When Y$_4$HfN$_5$ in P$\bar{3}$m1, no. 164 is calculated with r2SCAN, the magnetic moment is 0.00 μB/atom. We ran r2SCAN on the (100) surface plane of HfIrGa$_5$ in P4/mmm, no. 123 and found that its γ$_{surf}$ is 0.94 J m-2. When CuHgBe2AlTe5 in C222 is calculated with HSE06, the theoretical minimum direct band gap is 1.96 eV and the bandgap calculated with spin–orbit coupling (SOC) is 1.67 eV. We ran r2SCAN on PbZnAlF$_7$ in C2/c, no. 15 and found that its magnetic moment is 0.00 μB/atom. When beta-GaS is calculated with optB86b-vdW, the magnetic moment is 0.00 μB/atom. When Sr7CuPd8F48 in P1 is calculated with r2SCAN, the theoretical band gap E$_g$ is 1.23 eV. When Na$_2$LaSb$_4$O$_{12}$Br in R$\bar{3}$, no. 148 is calculated with r2SCAN+rVV10, the formation energy is -1.95 eV/atom. We ran r2SCAN on InAl(BO3)2 in R-3 and found that its optical dielectric constant calculated with r2SCAN is 3.27. When the (013) surface plane of NiZn$_2$ in Pnma, no. 62 is calculated with RPBE (remark: on (013), nearest to Ni and Zn), the RPBE energy barrier for dissociative chemisorption of CO$_2$(g) is 1.1 eV, the DFT-RPBE transition state energy for dissociative chemisorption of CO$_2$ is 1.10 eV and the RPBE dissociative adsorption energy of CO$_2$ (adjacent fragments) is 0.22 eV. We ran r2SCAN+rVV10 on SbI in C2/m and found that its formation energy is -0.22 eV/atom. We ran r2SCAN on Sc2Hf3Ir3Cu2Sn2Sb3 in Imm2 and found that its modulus of elasticity in shear is 71 GPa and its modulus of elasticity in tension is 181 GPa. When SrPdAs in P63/mmc is calculated with r2SCAN+rVV10, the magnetic moment is 0.00 μB/atom.